Calculations on TaRuFeAl [F-43m] with r2SCAN yield a lattice parameter a of 6.023 angstrom.
With HSE06, we obtain for substitutional Mo on the Ti site (6-fold site) in Ti₃Fe₄P₄ [Immm] (1 in 9) a substitutional energy of 1.34 eV.
Calculations on substitutional Bi on the Pt site in L12 Pt₃In (16.7% Bi) with TM yield a DOS within ~0.4 eV of E_F of 0.459 states/eV per atom.
Calculations on Pb₆STeSe₄ [Cm] with MACE-MPA-0 (machine-learned potential) yield a bulk modulus B of 43 GPa.